Computed values

Formula & Theory & Ta-O distance in the transition state (breaking bond) [Å] & Magnitude of the transition state's imaginary frequency (rigid slab) [cm-1] & Net Bader charge on the adsorbate in the transition state [e] & Zero-point correction to the forward barrier [eV] \\
\hline
fragmentation Ta(CH$_{3}$O)$_{3}$(NH$_{2}$)(a) → Ta(CH$_{3}$O)$_{2}$(NH$_{2}$)(a) + CH$_{3}$O(a) on (10-11)-oriented ε-TaN with nitrogen termination & rev-vdW-DF2 & 3.25 & 82 & -0.34 & -0.05 \\